First-principles data

| formula | symmetry | system | theory | remark | result |
|---|---|---|---|---|---|
| amorphous In-Zn oxide (In:Zn = 2:1) | - | O atom (bonded to 3 In; 2.92 Å from the defect) at interstitial H (charge -1; as a hydroxyl; nearest metals Zn at 2.4 Å, In at 2.5 Å, Zn at 2.6 Å, In at 2.8 Å and In at 3.1 Å) | r2SCAN | not checked against measurements; a learned potential made the glass; metals trap two of the electrons, and in HSE06 such forms are almost never as stable as charge +1; includes a lasting rearrangement of the glass; without the cell's charged background, about 0.2 eV higher per unit of positive charge; with the core hole its sign may differ | O 1s binding energy shift in the initial-state approximation, relative to the O mean in the pristine film -0.12 eV; change in the atom's initial-state O 1s binding energy on introducing the defect 0.18 eV |
| H-elimination step cyclo[C(O)CCHCHCHCH]* → cyclo[C(O)CCCHCHCH]* + H* on an Ir(100) slab | - | - | optB88-vdW//rev-vdW-DF2 | not checked against measurements | surface reaction energy ΔE, each adsorbate in its own cell -0.10 eV |
| wurtzite AlN | P63mc | Si on Al's site next to a vacancy of Al, net spin 2 μB at charge 0 and 1 μB at charge -1 | r2SCAN | from an extrapolated curve; such barriers missed their lab check, and real ones can be far lower | Eb,p (classical, CC diagram, q = -1 before capture) 0.56 eV |
| initial complex of InF3 with SiH(CH3)3 on the gas-phase ligand-exchange pathway to InHF2 + SiF(CH3)3 | - | singlet | ωB97X-D3(BJ) | - | silicon–fluorine distance for the bond that the reaction forms 3.36 angstrom; Mayer bond order of the new Si–F bond made by the reaction 0.02 |